DFT results

| formula | symmetry | case | method | remark | result |
|---|---|---|---|---|---|
| Sr₄MoFe₃O₁₂ | P4/mmm | under uniaxial strain of +3% in the [100] direction | PET-OMat-S (machine-learned potential) | - | strain energy per atom 7.016 meV/atom; uniaxial tensile stress (negative in compression) 5.932 GPa |
| Ba₃Ti₃O₈ | C2/m | under uniaxial strain of -1% in the [100] direction | PET-OMat-S (machine-learned potential) | - | strain energy per atom 0.826 meV/atom; uniaxial tensile stress (negative in compression) -1.849 GPa |
| GaAlAsSb | R3m | +1.6% (0001) biaxial strain | GGA-PBE | - | strain energy per atom 4.593 meV/atom; average in-plane stress (σxx + σyy)/2 (tensile > 0) 1.722 GPa |
| CoCu | Pmm2 | +1.5% equibiaxial strain in (001), other strain components zero | PET-OMat-S (machine-learned potential) | - | strain energy per atom 6.114 meV/atom; average in-plane stress (σxx + σyy)/2 (tensile > 0) 5.521 GPa |
| SnGeO₄ | P2₁/c | +2% (001) biaxial strain | rigid-ion Morse (force field) | - | strain energy per atom 11.58 meV/atom; average in-plane stress (σxx + σyy)/2 (tensile > 0) 8.404 GPa |
| AuHgSn₈ | C222 | ε = +1.6% along [100], all other strain components zero | PET-MAD-S 1.6 (machine-learned potential) | - | strain energy per atom 1.468 meV/atom; uniaxial tensile stress (negative in compression) 1.089 GPa |
| HfTiSiGe | Pm | -1% (001) biaxial strain | MACE-MPA-0 (machine-learned potential) | - | strain energy per atom 2.682 meV/atom; average in-plane stress (σxx + σyy)/2 (tensile > 0) -2.601 GPa |
| Ir₂GeSi₂ | I4/mmm | +1.5% (001) biaxial strain | PET-OMat-S (machine-learned potential) | - | strain energy per atom 5.636 meV/atom; average in-plane stress (σxx + σyy)/2 (tensile > 0) 3.476 GPa |
| Sb4Se3SI4 | Pm | +2% uniaxial strain along [100], other dimensions held | r²SCAN | doubtful: it includes the strain energy of another functional's geometry | strain energy per atom -6.525 meV/atom |
| GeSi₃O₈ | P3 | +2.4% equibiaxial strain in (0001), other strain components zero | PET-OMAD-S (machine-learned potential) | - | strain energy per atom 3.832 meV/atom; average in-plane stress (σxx + σyy)/2 (tensile > 0) 1.485 GPa |
| AgBiO₂ | C2/m | under uniaxial strain of +1.2% in the [001] direction | PET-OMat-S (machine-learned potential) | - | strain energy per atom 0.454 meV/atom; uniaxial tensile stress (negative in compression) 0.570 GPa |
| Mn₂Fe₃Co₃ | Pmm2 | under uniaxial strain of +3.6% in the [100] direction | MEAM (force field) | - | strain energy per atom 5.888 meV/atom; uniaxial tensile stress (negative in compression) 1.544 GPa |
| LiScS2 | R-3m | -3% biaxial strain in the (0001) plane | GGA-PBEsol | - | strain energy per atom 16.24 meV/atom; average in-plane stress (σxx + σyy)/2 (tensile > 0) -5.204 GPa |
| WTi3Si2Ge2 | Pm | -1.2% biaxial strain in the (001) plane | GGA-PBEsol | - | strain energy per atom 3.755 meV/atom; average in-plane stress (σxx + σyy)/2 (tensile > 0) -2.994 GPa |
| MgInAlO₄ | Imma | under uniaxial strain of -2% in the [001] direction | SevenNet-0+D3(BJ) (machine-learned potential) | - | strain energy per atom 1.852 meV/atom; uniaxial tensile stress (negative in compression) -2.544 GPa |
| GaAlO3 | R32 | -2.4% biaxial strain in the (10-10) plane | r²SCAN | - | strain energy per atom 15.67 meV/atom; average in-plane stress (σxx + σyy)/2 (tensile > 0) -11.78 GPa |
| GeSiO₄ | Cmmm | ε = +2% along [100], all other strain components zero | rigid-ion Morse (force field) | - | strain energy per atom 4.815 meV/atom; uniaxial tensile stress (negative in compression) 8.378 GPa |
| Pb₂HfTiO₆ | Fm3̄m | ε = +2.4% along [110], all other strain components zero | SevenNet-0 (machine-learned potential) | - | strain energy per atom 5.112 meV/atom; uniaxial tensile stress (negative in compression) 4.925 GPa |
| MgNi₃O₄ | R3̄m | +2.4% (112̄0) biaxial strain | rigid-ion Morse (force field) | - | strain energy per atom 11.89 meV/atom; average in-plane stress (σxx + σyy)/2 (tensile > 0) 8.265 GPa |
| Pr2CuO4 | I4/mmm | +3.6% shear strain between [100] and [001] | PET-OMat-S (machine-learned potential) | - | strain energy per atom 2.025 meV/atom; τ 1.256 GPa |
| SnSiGe2 | Pmm2 | -3% biaxial strain in the (010) plane, other dimensions held | PET-OMAD-S (machine-learned potential) | - | strain energy per atom 21.71 meV/atom; average in-plane stress (σxx + σyy)/2 (tensile > 0) -4.941 GPa |
| SiO₂ (silicon dioxide) | P6₂22 | -3% (101̄0) biaxial strain | GGA-PBE | doubtful | strain energy per atom 17.18 meV/atom |
| Al₂MnNi | P4/mmm | -4.5% (100) biaxial strain | MACE-MPA-0 (machine-learned potential) | - | strain energy per atom 32.12 meV/atom; average in-plane stress (σxx + σyy)/2 (tensile > 0) -8.604 GPa |
| SnSi₃ | P3m1 | -1.6% (0001) biaxial strain | PET-OMAD-S (machine-learned potential) | - | strain energy per atom 5.831 meV/atom; average in-plane stress (σxx + σyy)/2 (tensile > 0) -2.658 GPa |
| Cs₂SnBrClI₄ | I4mm | +1.5% (001) biaxial strain | r²SCAN | - | strain energy per atom 0.827 meV/atom; average in-plane stress (σxx + σyy)/2 (tensile > 0) 0.223 GPa |
| MnVN₂ | R3̄m | under uniaxial strain of -1% in the [112̄0] direction | MACE-MPA-0 (machine-learned potential) | - | strain energy per atom 0.439 meV/atom; uniaxial tensile stress (negative in compression) -1.714 GPa |
| CaBe2Ge2-type LaNi₂As₂ | - | -3.6% equibiaxial strain in (001), other strain components zero | PET-OMat-S (machine-learned potential) | - | strain energy per atom 37.96 meV/atom; average in-plane stress (σxx + σyy)/2 (tensile > 0) -10.76 GPa |
| TiRuIrAl | P4mm | +3% uniaxial strain along [001], other dimensions held | GGA-PBEsol | doubtful | strain energy per atom 14.78 meV/atom |
| Cs2LiIrC6N6 | Fm-3m | +1.2% biaxial strain in the (001) plane | DFT-LDA | - | strain energy per atom 1.479 meV/atom; average in-plane stress (σxx + σyy)/2 (tensile > 0) 1.050 GPa |
| LiInHf₂O₆ | R3 | ε = +2% along [0001], all other strain components zero | WC | - | strain energy per atom 2.652 meV/atom; uniaxial tensile stress (negative in compression) 3.421 GPa |
| WMoO₆ | P4/nmm | +3% equibiaxial strain in (001), other strain components zero | GGA-PBEsol | - | strain energy per atom 36.78 meV/atom; average in-plane stress (σxx + σyy)/2 (tensile > 0) 13.77 GPa |
| Mo₂Se₃Te | P3m1 | -3% (0001) biaxial strain | PBE+D3(BJ) | - | strain energy per atom 26.05 meV/atom; average in-plane stress (σxx + σyy)/2 (tensile > 0) -6.910 GPa |